rhombohedral Zr$_2$Ir$_3$AlGe (R3m) by PBEsol -> G 85 GPa, Young's modulus of elasticity 223 GPa
Hf2NbMo2C4H (C2/m) by PBEsol -> G 162 GPa, Young's modulus of elasticity 403 GPa
Na21Sr2O(CN2)11(NH2) (P1) by r2SCAN+rVV10 -> G 20 GPa, Young's modulus of elasticity 52 GPa
monoclinic CsTaS$_3$ (P2$_1$) by r2SCAN+rVV10 -> G 12 GPa, Young's modulus of elasticity 29 GPa
CdSn4Te5 (Immm) by r2SCAN+rVV10 -> G 26 GPa, Young's modulus of elasticity 66 GPa
Ni5SiO7 (R3m) by r2SCAN+U -> G 103 GPa
Bi14Mg3Ni5As2O48 (Cmmm) by r2SCAN+U -> G 71 GPa, Young's modulus of elasticity 185 GPa
tetragonal TaMoN (P4/nmm) by r2SCAN -> G 184 GPa, Young's modulus of elasticity 465 GPa
orthorhombic KNi$_2$CoO$_4$ (Cmmm) by r2SCAN+U+rVV10 -> G 103 GPa, Young's modulus of elasticity 260 GPa
trigonal Si$_{25}$C$_{23}$ (P3m1) by r2SCAN -> G 187 GPa, Young's modulus of elasticity 435 GPa
monoclinic Ra$_2$AuI$_3$ (P2$_1$/m) by r2SCAN+rVV10 -> G 10 GPa, Young's modulus of elasticity 27 GPa
cubic Ni$_6$GaGe (Fm-3m) by r2SCAN -> G 100 GPa, Young's modulus of elasticity 258 GPa
monoclinic TbLu$_3$Br$_6$ (P2/m) by r2SCAN+rVV10 -> G 12 GPa, Young's modulus of elasticity 29 GPa
Ti7Rh10Ga3 (C2/m) by r2SCAN -> G 70 GPa, Young's modulus of elasticity 188 GPa
Ba9W7O27 (R-3m) by r2SCAN -> G 69 GPa, Young's modulus of elasticity 175 GPa
trigonal Ti$_2$CrOs$_3$ (P-3m1) by r2SCAN -> G 143 GPa, Young's modulus of elasticity 363 GPa
BeIn2O4 (Pnma) by r2SCAN -> G 64 GPa, Young's modulus of elasticity 170 GPa
Cs2Cd3S4 (Ibam) by r2SCAN -> G 12 GPa, Young's modulus of elasticity 31 GPa
tetragonal BaLa$_5$ZnS$_5$ (P4/nmm) by r2SCAN -> G 37 GPa, Young's modulus of elasticity 93 GPa
tetragonal Ba$_3$NiScSiO$_4$ (P4/nmm) by r2SCAN+rVV10 -> G 42 GPa, Young's modulus of elasticity 109 GPa
tetragonal Mg$_3$Pd$_6$Ga$_2$Sb (I4/mmm) by PBEsol -> G 28 GPa, Young's modulus of elasticity 77 GPa
tetragonal GdAg$_{16}$Al$_7$B$_8$O$_{32}$ (I-4) by r2SCAN -> G 35 GPa, Young's modulus of elasticity 98 GPa
orthorhombic BeAlF$_5$ (Pnma) by r2SCAN -> G 42 GPa, Young's modulus of elasticity 102 GPa
hexagonal Ta$_6$MoN$_7$ (P-62m) by r2SCAN -> G 179 GPa, Young's modulus of elasticity 455 GPa